formula & symmetry & method & incompressibility [GPa] \\
\hline
orthorhombic PbCdSn2Te3Se & Pmmm & DFT-PBEsol & 50 \\